Computed values

Task: estimate the a learned potential, which relaxed it where DFT didn't result for TaMo₄Si₂Sb (I4/mcm).
Answer: volume, as a learned potential alone relaxes it 15.72 Å³ per atom, formation energy, as a learned potential alone relaxes it -0.145 eV per atom and energy above rivals, as a learned potential alone relaxes it 210 meV per atom

Task: estimate the a learned potential, which relaxed it where DFT didn't result for Mg₄Cu₃Bi₄ (P4̄m2).
Answer: volume, as a learned potential alone relaxes it 22.32 Å³ per atom, formation energy, as a learned potential alone relaxes it -0.177 eV per atom and energy above rivals, as a learned potential alone relaxes it 17 meV per atom

Q: What does a learned potential, which relaxed it where DFT didn't give for HfSeS (I4/m)?
A: The volume, as a learned potential alone relaxes it is 26.50 Å³ per atom, the formation energy, as a learned potential alone relaxes it is -1.597 eV per atom and the energy above rivals, as a learned potential alone relaxes it is 78 meV per atom.

Task: estimate the a learned potential, which relaxed it where DFT didn't result for La2NiCu2Ge5 (P4mm).
Answer: volume, as a learned potential alone relaxes it 18.28 Å³ per atom, formation energy, as a learned potential alone relaxes it -0.577 eV per atom and energy above rivals, as a learned potential alone relaxes it 59 meV per atom

Q: What does a learned potential, which relaxed it where DFT didn't give for Ca₂NiGaC₆ (P6̄m2)?
A: The volume, as a learned potential alone relaxes it is 13.47 Å³ per atom, the formation energy, as a learned potential alone relaxes it is -0.192 eV per atom and the energy above rivals, as a learned potential alone relaxes it is 22 meV per atom.

Task: estimate the a learned potential, which relaxed it where DFT didn't result for RbMgGaF₆ (F4̄3m).
Answer: volume, as a learned potential alone relaxes it 13.30 Å³ per atom, formation energy, as a learned potential alone relaxes it -3.286 eV per atom and energy above rivals, as a learned potential alone relaxes it 52 meV per atom

Q: What does a learned potential, which relaxed it where DFT didn't give for CsTiPt5Pb2 (P4/mmm)?
A: The volume, as a learned potential alone relaxes it is 22.07 Å³ per atom, the formation energy, as a learned potential alone relaxes it is -0.541 eV per atom and the energy above rivals, as a learned potential alone relaxes it is -30 meV per atom.

Task: estimate the the learned potential PET-MAD, at its own relaxed structure and not DFT's result for Ca₄Bi₂Se₇ (P1̄).
Answer: volume, as a learned potential alone relaxes it 28.61 Å³ per atom, formation energy, as a learned potential alone relaxes it -1.547 eV per atom and energy above rivals, as a learned potential alone relaxes it 52 meV per atom

Task: estimate the a learned potential, which relaxed it where DFT didn't result for Bi₂Pd₂Pt₇Te₆ (Cm).
Answer: volume, as a learned potential alone relaxes it 22.14 Å³ per atom, formation energy, as a learned potential alone relaxes it -0.260 eV per atom and energy above rivals, as a learned potential alone relaxes it 40 meV per atom

Q: What does the learned potential PET-MAD, at its own relaxed structure and not DFT's give for Hf₂TiMo (Fm3̄m)?
A: The volume, as a learned potential alone relaxes it is 18.71 Å³ per atom, the formation energy, as a learned potential alone relaxes it is 0.025 eV per atom and the energy above rivals, as a learned potential alone relaxes it is 86 meV per atom.